## Li2AuAs in P6_3/mmc
DFT (LDA) results
volume: 16.1 Å³ per atom

## Mg8Cu2AlZn in P422
DFT (r2SCAN) results
volume: 18.9 Å³ per atom

## SrAgZn2Al in Imm2
DFT (LDA) results
volume: 19.8 Å³ per atom

## Mo3S4SeTe in Cm, at 4 gigapascals
rVV10 results
volume: 19.0 Å³ per atom